| compound | system | method | remark | Bader charge on the attacked Ca atom [e] | Bader effective charge of the departing O atom [e] | QTAIM charge of the molecule's F atom [e] | QTAIM charge of the transferred H atom [e] |
|---|---|---|---|---|---|---|---|
| amorphous-phase CaMgSi₂O₆ | reaction Ca-O + HF → Ca-F + H-O of one molecule with one Ca-O bond, at one 2.36 Å bond picked as typical, with the attacked Ca bonded to 6 O, and the leaving O to 1 Si, 1 Mg and 1 Ca at angles of 104° and 129° to the bond, in the product | r²SCAN+rVV10 | a learned potential made the glass; other bonds change too; the attacked bond doesn't fully break | 1.65 | -1.53 | -0.87 | 0.67 |